Simulation summary

Ga2S5 (C2/m) was studied in r2SCAN+D3(BJ) (remark: doubtful), where its hole mass (harmonic mean over directions) equals 0.907 m_e.